Simulation summary

We ran PBE on LuFeTe3 in Pm-3m and found that its N(E) within ~0.2 eV of EF is 1.266 states/eV per atom, its DOS spin polarization near EF is -47.82 % and its largest local magnetic moment (spin contribution) is 2.279 Bohr magnetons. When NbTiSr2O6 in P4/mmm, no. 123 (shear strain of +3% between the [110] and [001] directions) is calculated with PBEsol, the N(E) within ~0.2 eV of EF is 0.189 states/eV per atom, the strain energy is 3.010 meV atom⁻¹ and the σ_shear is 2.595 GPa. When CoRu2Ni in Cm is calculated with optB88-vdW, the N(E) within ~0.2 eV of EF is 1.367 states/eV per atom, the average electron speed at the Fermi level is 3.039 10⁵ m/s, the DOS spin polarization near EF is -18.58 % and the largest local magnetic moment (spin contribution) is 0.996 Bohr magnetons. We ran LDA on Ge2SbGaTe5 in P3m1, no. 156 (+2.4% biaxial strain parallel to (0001)) (remark: doubtful) and found that its N(E) within ~0.2 eV of EF is 0.239 states/eV per atom. When SnSi2CGe2 in P3m1, no. 156 (external pressure of 2 GPa) is calculated with r²SCAN, the N(E) within ~0.2 eV of EF is 0.253 states/eV per atom. We ran optB88-vdW on NbSTe in P-6m2 (+3.6% shear strain between [1-100] and [0001]) and found that its N(E) within ~0.2 eV of EF is 1.106 states/eV per atom. When PbNbCSn in R3m, no. 160 is calculated with vdW-DF-C09, the N(E) within ~0.2 eV of EF is 0.522 states/eV per atom and the average electron speed at the Fermi level is 6.394 10⁵ m/s. We ran PBEsol on B2 CuY and found that its N(E) within ~0.2 eV of EF is 0.593 states/eV per atom and its average electron speed at the Fermi level is 5.756 10⁵ m/s. We ran PBEsol on WMo in Cmmm (-1% biaxial strain in the (001) plane) (remark: doubtful: the k-mesh, or the interpolation on it, may be too coarse) and found that its N(E) within ~0.2 eV of EF is 0.563 states/eV per atom. When In3Au2Pd in P3m1, no. 156 (in the unit cell of NiAu2In3) is calculated with PBE (remark: doubtful), the N(E) within ~0.2 eV of EF is 0.287 states/eV per atom. When OsHgSr2O6 in Fm-3m, no. 225 is calculated with PBE, the N(E) within ~0.2 eV of EF is 0.445 states/eV per atom, the DOS spin polarization near EF is 99.68 % and the largest local magnetic moment (spin contribution) is 1.271 Bohr magnetons. We ran PBE on PtCo2Fe3 in P-3m1, no. 164 and found that its N(E) within ~0.2 eV of EF is 1.087 states/eV per atom, its DOS spin polarization near EF is -72.85 % and its largest local magnetic moment (spin contribution) is 2.848 Bohr magnetons. When FeNi in C2/m, no. 12 (-1.5% [010] uniaxial strain) is calculated with PBE, the N(E) within ~0.2 eV of EF is 0.945 states/eV per atom, the average electron speed at the Fermi level is 2.737 10⁵ m/s, the DOS spin polarization near EF is -63.55 %, the largest local magnetic moment (spin contribution) is 2.612 Bohr magnetons, the strain energy is 2.187 meV atom⁻¹ and the σ (uniaxial, tension positive) is -4.072 GPa. Experiment gives unstrained Fe0.5Ni0.5 (alloy, Fm-3m) an ordered moment of 2.54 μB (single crystal, for Fe, 300 K, disordered, neutron scattering). We ran PBE on Li2LaIn in Fm-3m and found that its N(E) within ~0.2 eV of EF is 0.273 states/eV per atom and its average electron speed at the Fermi level is 3.532 10⁵ m/s. When half-Heusler SnAuMg in F-43m, no. 216 is calculated with PBE, the N(E) within ~0.2 eV of EF is 0.349 states/eV per atom and the average electron speed at the Fermi level is 9.817 10⁵ m/s. We ran WC on rock salt titanium monocarbide and found that its N(E) within ~0.2 eV of EF is 0.149 states/eV per atom. We ran SCAN on Sn2HgPb2Te5 in P4mm, no. 99 (remark: doubtful: the k-mesh, or the interpolation on it, may be too coarse) and found that its N(E) within ~0.2 eV of EF is 0.311 states/eV per atom. We ran PBEsol on Zn2CaSi2 in P4/nmm, no. 129 and found that its N(E) within ~0.2 eV of EF is 0.209 states/eV per atom. We ran revPBE on WV3C4 in Pm-3m, no. 221 and found that its N(E) within ~0.2 eV of EF is 0.534 states/eV per atom. We ran PBEsol on GeSi2C2Sn in P3m1, no. 156 and found that its N(E) within ~0.2 eV of EF is 0.142 states/eV per atom. We ran PW91+SOC on rock-salt HfC in Fm-3m and found that its N(E) within ~0.2 eV of EF is 0.131 states/eV per atom. We ran WC on IrAs in P63/mmc, no. 194 and found that its N(E) within ~0.2 eV of EF is 0.547 states/eV per atom and its average electron speed at the Fermi level is 6.842 10⁵ m/s. When PbCuTe2 in P4/mmm is calculated with r²SCAN (remark: doubtful), the N(E) within ~0.2 eV of EF is 0.597 states/eV per atom and the average electron speed at the Fermi level is 5.350 10⁵ m/s. When Pb3SnC2Ge2 in P3m1, no. 156 is calculated with SCAN, the N(E) within ~0.2 eV of EF is 0.341 states/eV per atom. When MoTiHf2Si4 in Pm, no. 6 is calculated with r²SCAN+rVV10, the N(E) within ~0.2 eV of EF is 0.462 states/eV per atom. When tetramanganese nitride in Pm-3m, no. 221 is calculated with PBE (remark: doubtful), the N(E) within ~0.2 eV of EF is 0.939 states/eV per atom, the DOS spin polarization near EF is 56.00 % and the largest local magnetic moment (spin contribution) is 3.697 Bohr magnetons. When it is measured, the ordered moment is 0.9 μB (for Mn, face-centre Mn site, antiparallel to corner Mn). We ran LDA (VWN) on AlB2-type hafnium diboride in P6/mmm, no. 191 ([0001] axis strained by +1.6%, remaining dimensions unchanged) and found that its N(E) within ~0.2 eV of EF is 0.101 states/eV per atom. We ran PBE+D3(BJ) on MoNbS2Se2 in P3m1, no. 156 (-3.6% biaxial strain parallel to (0001)) and found that its N(E) within ~0.2 eV of EF is 0.480 states/eV per atom, its strain energy is 38.26 meV atom⁻¹ and its mean biaxial stress (tension positive) is -9.219 GPa. When GeTiN2 in R-3m is calculated with PW91 (remark: doubtful), the N(E) within ~0.2 eV of EF is 0.136 states/eV per atom. We ran TPSS on gallium(III) phosphide in P63/mmc, no. 194 and found that its N(E) within ~0.2 eV of EF is 0.371 states/eV per atom, its average electron speed at the Fermi level is 7.264 10⁵ m/s and its total energy per atom referenced to the wurtzite (B4) structure is 407.7 meV atom⁻¹. When a 2D form of TaAlSe2Te2 is calculated with optB88-vdW, the N(E) within ~0.2 eV of EF is 0.274 states/eV per atom. We ran PBE on CuW in Pmma, no. 51 and found that its N(E) within ~0.2 eV of EF is 0.604 states/eV per atom and its average electron speed at the Fermi level is 4.598 10⁵ m/s.